Calculated properties

crystal; symmetry; method; result; measured
NH4MgF3; I4/mcm; r²SCAN; "mass per unit volume 2.48 g/cm^3; energy above the convex hull of competing phases -2 meV/atom; atomisation energy per atom 3.96 eV atom⁻¹"; -
Tl2Mg11Cd4Te16; No. 8; r²SCAN; "mass per unit volume 4.63 g/cm^3; energy above the convex hull of competing phases 42 meV/atom; atomisation energy per atom 2.76 eV atom⁻¹"; -
Ca2ZrO4; No. 55; r²SCAN; "mass per unit volume 4.23 g/cm^3; energy above the convex hull of competing phases -7 meV/atom; atomisation energy per atom 6.52 eV atom⁻¹"; -
NiGe; No. 221; r²SCAN; "mass per unit volume 8.62 g/cm^3; atomisation energy per atom 4.23 eV atom⁻¹; total density of states (TDOS) at EF 0.461 per eV per atom"; -
GeV2O5; No. 63; r²SCAN; "mass per unit volume 4.80 g/cm^3; energy above the convex hull of competing phases 55 meV/atom; atomisation energy per atom 5.72 eV atom⁻¹"; -
IrS2; No. 62; r²SCAN; "mass per unit volume 8.43 g/cm^3; energy above the convex hull of competing phases -51 meV/atom; atomisation energy per atom 4.84 eV atom⁻¹"; density 8.43 g/cm³ (300 K), cohesive energy 4.77 eV per atom
TiNbO3; No. 148; r²SCAN+U; "mass per unit volume 5.68 g/cm^3; energy above the convex hull of competing phases 149 meV/atom"; -
La3YO5Te; No. 156; r²SCAN; "mass per unit volume 6.39 g/cm^3; energy above the convex hull of competing phases 125 meV/atom; atomisation energy per atom 6.65 eV atom⁻¹"; -